Calculated properties

At the VASP (PBE) level, the neutral VV center in 3C-SiC with a back Sn atom under (+1.5, −2, +1)% strain shows a zero-field splitting D of 1628 MHz and a rhombic splitting E of 109 MHz.

At the DFT code (PBE, 216 sites) level, the NV⁻ center in diamond with one Si atom at a side site under (+1, +0.5, 0)% strain shows a zero-field splitting D of 2249 MHz, a rhombic splitting E of 258 MHz and a dipolar coupling b of ¹³C at C1 of 19.2 MHz.

At the DFT code (PBE, 216 sites) level, the NV⁻ defect with Sn(side) and Sn(back) in 3C-SiC strained by (+2, +2, 0)% shows a zero-field splitting D of 892.6 MHz, a rhombic splitting E of 30.0 MHz, a contact coupling a of ¹³C at C1 of 104 MHz and a dipolar coupling b of ¹³C at C1 of 18.6 MHz.